[HSE] 4H-SiC [P63mc], Mg on Si's site next to P on C's site, 4H polytype, charge +2, spin 3/2, on the quasi-cubic site of C and the quasi-cubic site of Si, about C3v symmetry, nucleus: Si with 4 C at 1.85 to 1.93 Å, 1.89 Å from the atom with the most spin, mean of 3 alike (remark: the isotropic part lacks core polarization): ²⁹Si Fermi contact term = 8.64 MHz, A_dip(²⁹Si) (A∥ = A_iso + 2A_dip) = -0.82 MHz
[HSE] diamond cubic Si [Fd-3m], gold-antimony pair (AuSi–SbSi), charge 0, spin 1, about C3v symmetry, nucleus: Si with 3 Si at 2.33 to 2.35 Å and 1 Sb at 2.53 Å, 4.17 Å from the atom with the most spin, mean of 3 alike (remark: the ground state is unsure; the isotropic part lacks core polarization): ²⁹Si Fermi contact term = -2.16 MHz, A_dip(²⁹Si) (A∥ = A_iso + 2A_dip) = -1.19 MHz